1. Zr3NiAl2C in Fd-3m: r²SCAN DOS at EF 0.46 per eV per atom